Task: estimate the vdW-DF-cx result for a free-standing 2D crystal of 3R-GaSe (3-layer-thick film).
Answer: hole mass (harmonic mean over directions) 2.897 m_e

Task: estimate the LDA result for Na4SiGeO6 in Cm.
Answer: lattice constant a 6.085 Å, lattice constant b 10.57 Å and lattice constant c 9.563 Å

Task: estimate the GGA-PBEsol result for SnSi3 in Cm.
Answer: shear modulus (Hill average) 43.44 GPa, Young's modulus (Hill average) 108.9 GPa, Poisson's ratio (Hill average) 0.254, longitudinal speed of sound in a polycrystal 6.035 km/s, transverse speed of sound in a polycrystal 3.467 km/s and elastic Debye temperature 401.3 K

Task: estimate the GGA-PBEsol result for the (100) facet of AgCu2Sn in Pmn2_1 (thickness t = 8.9 Å).
Answer: surface energy 0.9 J/m2

Q: What does PBE+D3 give for the (001) surface of Li2AgSn2 in I41/amd (5.0 Å film)?
A: The work function is 3.5 eV.

Q: What does PBE+D3(BJ) give for a free-standing 2D crystal of Ta2PdSe6 in C2/m (1-layer-thick film)?
A: The density of states at the Fermi level is 0.184 states/eV per atom.

Q: What does GGA-PBE give for LuScTaNbO8 in P2 (remark: doubtful)?
A: The hole mass (harmonic mean over directions) is 2.197 m_e.

Q: What does GGA-PBE give for ZrSnSi2O8 in P1?
A: The energy of formation is -2.5 eV/atom.

Q: What does GGA-PBEsol give for Hf4Zr2Ni3Pt3Ge6 in Pmm2?
A: The volume is 18 Å³/atom.

Task: estimate the PBE+D3(BJ) result for a sheet of SnZnSe2 in R3m (4 layers).
Answer: mean distance to the nearest neighbour 2.562 Å, height between the outermost atoms 28.33 Å and mean spacing of the layers 7.819 Å

Task: estimate the SevenNet-0+D3(BJ) (machine-learned potential) result for AlB5N5As in P1.
Answer: volume 12 Å³/atom

Task: estimate the PET-OMat-S (machine-learned potential) result for Ge3C in P3m1 (remark: without LO-TO splitting).
Answer: top optical phonon 572 cm-1

Q: What does MACE-MPA-0 (machine-learned potential) give for V_Al^0 in cubic AlN in F-43m (Al-rich limit, 54-atom supercell)?
A: The defect formation energy is 8.1 eV.

Q: What does PBE+D3(BJ) give for the (100) facet of argutite (GeO2) (thickness t = 11.2 Å) (remark: doubtful: it includes the strain energy of another functional's geometry)?
A: The surface energy is 1.2 J/m2.

Q: What does r²SCAN give for Te_i^0 in B1 PbTe (Te-rich limit, 32-atom supercell)?
A: The defect formation energy is 2.5 eV.

Task: estimate the LDA result for the (010) facet of GeSi4C in Cm (thickness t = 5.4 Å).
Answer: density of states within about 0.2 eV of the Fermi level 0.264 states/eV per atom